First-principles data

| formula | symmetry | case | functional | remark | Seebeck coefficient at 600 K (doping 1e+18 per cm³) [μV/K] | Seebeck coefficient at 600 K (doping 1e+19 per cm³) [μV/K] | Seebeck coefficient at 600 K (doping 1e+20 per cm³) [μV/K] |
|---|---|---|---|---|---|---|---|
| Cu2 Ge1 Hg1 S1 Se3 | #8 | electrons | r2SCAN + SOC | The undoped crystal's own electrons and holes change the coefficient by 10 μV/K or more up to 10¹⁸ per cm³ at 300 K, up to 10¹⁹ at 600 K and up to 10¹⁹ at 900 K, and the second set's often at heavier doping and lower temperature too. Those values hang on the gap, and on giving electrons and holes the same relaxation time. r2SCAN usually makes a gap too narrow. HSE06 gives these bands a gap of 0.58 eV | -70 | -103 | -97 |